We ran r2SCAN ΔSCF on an Al atom (bonded to 5 O at 1.80 to 1.99 Å; 5.0 Å into the amorphous Al2O3 from the electrode's outer plane) in a stack of Mo(110)/amorphous Al2O3/Mo(110) stack (remark: atoms' shifts narrowly missed their lab check; one small model of the interface; the stack has a lower, rebuilt form; the oxide's binding energies are probably too high) and found that its Al 2p core-electron binding energy (CEBE) from the Fermi level, with one-line calibration to experiment is 75.49 eV. When the reaction Zr(N(CH3)2)3(Cp)* → Zr(CH3NCH2)(N(CH3)2)2(Cp)* + H* on Al-terminated D023-ZrAl3(110) is calculated with harmonic transition-state theory on r2SCAN+rVV10//rev-vdW-DF2 (remark: the same calculation in rev-vdW-DF2 missed its lab check on barriers), the 200 °C forward rate constant, log10(k/s⁻¹) is 4.9, the 300 °C forward rate constant, log10(k/s⁻¹) is 6.1, the 400 °C forward rate constant, log10(k/s⁻¹) is 6.9, the log10 kb (s⁻¹ per site, unit coverages) at 300 °C is 0.9 and the log10 of the reaction probability per incident gas molecule at 300 °C is -0.3.